When the etch step (*Si)2(*SiH)SnF + HF(g) + H2O(g) → (*Si)2SnF2 + *SiH2 + H2O(g) (HF breaking the Sn-Si dimer bond, with H2O as the proton's relay; Sn in place of the reacting Si atom) on hydrogen-passivated Si(100)-2×1 surface with one hydrogen atom on each dimer atom (1.18 nm² cell) is calculated with transition-state theory on RPBE//r2SCAN+rVV10 (remark: r2SCAN+rVV10 missed its lab check on barriers), the log10 of the rate constant in s⁻¹ for reaction from the adsorbed state at 25 °C is -12.0, the log10 of the rate constant in s⁻¹ for reaction from the adsorbed state at 250 °C is -1.6 and the log10 of the rate constant in s⁻¹ for reaction from the adsorbed state at 600 °C is 3.8. When the reaction CH3* + H* → CH4(g) (recombinative desorption) at the two atoms of the upper terrace's last dimer (Ge-CH3 and Ge-H) on otherwise H-terminated Si(001)-(2×1) with rebonded SB steps (4.73 nm² cell) is calculated with transition-state theory on HSE06-D3(BJ)//r2SCAN+rVV10 (remark: r2SCAN+rVV10 missed its lab check on barriers), the log10(k/s⁻¹) at 400 °C is -4.1, the log10(k/s⁻¹) at 600 °C is -0.1, the log10(k/s⁻¹) at 800 °C is 2.5 and the log10(k/s⁻¹) at 1000 °C is 4.2.